DFT results

## otherwise hydrogen-saturated 2×1 silicon (001) surface, band of the scissor of SiH2 bonded to two Si (one mode per cell) at the reacting site after the step Si2H6(g) → Si2H5* + H* (at the two atoms of one dimer (bare Si and bare Si)), computational cell 2.4 nm² in area
r²SCAN+rVV10 results
remark: the product may have lower forms
harm. freq.: 915 1/cm
harmonic frequency with H replaced by D: 662 1/cm